{"compound": "Ni₂Pd", "space_group": "I4/mmm", "system": "in the ferromagnetic phase", "method": "DFT-PBEsol", "density of states within about 0.4 eV of the Fermi level [states/eV per atom]": 1.520, "spin polarisation near the Fermi level [%]": -66.50, "largest spin moment on one atom [μB]": 0.781}
{"compound": "FeCo₃", "space_group": "P4/mmm", "system": "constrained to the Pt₃Fe lattice", "method": "DFT-PBE", "density of states within about 0.4 eV of the Fermi level [states/eV per atom]": 1.900, "spin polarisation near the Fermi level [%]": -43.27, "largest spin moment on one atom [μB]": 3.005}
{"compound": "silver aluminum ditelluride", "space_group": "Pm", "system": "under uniaxial strain of +3% in the [100] direction", "method": "DFT (LDA)", "remark": "doubtful: the average over energy may be far from the value at the Fermi level itself, and can even change the other way", "density of states within about 0.4 eV of the Fermi level [states/eV per atom]": 0.472}
{"compound": "Al₃Zr₄C₆", "space_group": "P6₃/mmc", "system": "under uniaxial strain of -1% in the [11-20] direction", "method": "DFT-PBEsol", "density of states within about 0.4 eV of the Fermi level [states/eV per atom]": 0.098, "energy relative to the unstrained cell [meV/atom]": 1.499, "uniaxial stress, positive in tension [GPa]": -3.925}
{"compound": "Nb₂Ti₃ZrN₆", "space_group": "P4/mmm", "system": "under uniaxial strain of +1.5% in the [100] direction", "method": "DFT (LDA)", "density of states within about 0.4 eV of the Fermi level [states/eV per atom]": 0.447}
{"compound": "FeCo", "space_group": "Fd-3m", "method": "DFT-PBEsol", "remark": "doubtful", "density of states within about 0.4 eV of the Fermi level [states/eV per atom]": 1.435}
{"compound": "ZrHfN₂", "space_group": "Amm2", "method": "DFT-PBE", "density of states within about 0.4 eV of the Fermi level [states/eV per atom]": 0.251}
{"compound": "HfW₃S₈", "space_group": "P-6m2", "system": "constrained to the W₃VS₈ lattice", "method": "DFT-r2SCAN", "density of states within about 0.4 eV of the Fermi level [states/eV per atom]": 0.097}
{"compound": "TiZnMnO₄", "space_group": "Imma", "system": "under uniaxial strain of -1.5% in the [001] direction", "method": "DFT (LDA)", "density of states within about 0.4 eV of the Fermi level [states/eV per atom]": 0.332, "spin polarisation near the Fermi level [%]": 44.41, "largest spin moment on one atom [μB]": 4.454}
{"compound": "Ni₂CdO₄", "space_group": "I4₁/a", "method": "BLYP", "density of states within about 0.4 eV of the Fermi level [states/eV per atom]": 0.306, "spin polarisation near the Fermi level [%]": 66.97, "largest spin moment on one atom [μB]": 0.743}
{"compound": "Zr₂Hf₅N₇", "space_group": "C2/m", "method": "DFT (LDA)", "density of states within about 0.4 eV of the Fermi level [states/eV per atom]": 0.308}
{"compound": "ZrPbTe4", "space_group": "Cmc21", "system": "on the lattice of ZrGeTe4", "method": "PBE+D3(BJ)", "density of states within about 0.4 eV of the Fermi level [states/eV per atom]": 0.244}
{"compound": "Ti₂LiTe₄", "space_group": "Fd-3m", "method": "DFT-PBE", "remark": "doubtful", "density of states within about 0.4 eV of the Fermi level [states/eV per atom]": 0.613, "spin polarisation near the Fermi level [%]": 58.81}
{"compound": "MoNbGe₂Si₂", "space_group": "Pm", "method": "DFT-PBEsol", "density of states within about 0.4 eV of the Fermi level [states/eV per atom]": 0.332}
{"compound": "Ti2TaVS8", "space_group": "Cmm2", "system": "+1.5% biaxial strain in the (100) plane, other dimensions held", "method": "DFT-PBEsol", "density of states within about 0.4 eV of the Fermi level [states/eV per atom]": 0.472, "spin polarisation near the Fermi level [%]": 36.15, "largest spin moment on one atom [μB]": 1.038, "energy relative to the unstrained cell [meV/atom]": 5.561, "mean in-plane stress, positive in tension [GPa]": 3.228}
{"compound": "Sn2WMoSe8", "space_group": "Imm2", "system": "+2.4% uniaxial strain along [001]", "method": "DFT-PBEsol", "density of states within about 0.4 eV of the Fermi level [states/eV per atom]": 0.261}